Computed values

Within PW91, 2H-Si0.5Ge0.5 (uniaxially strained by +2% along [1-100], zero transverse strain) is found to have an elastic strain energy of 4.185 meV per atom and a uniaxial normal stress (compression negative) of 3.001 GPa.
Li4NbCu3O8 [C2/m] (+3% biaxial strain in the (001) plane) was studied in MACE-MPA-0 (machine-learned potential), where its elastic strain energy equals 10.90 meV per atom and its average in-plane stress (tensile positive) equals 5.573 GPa.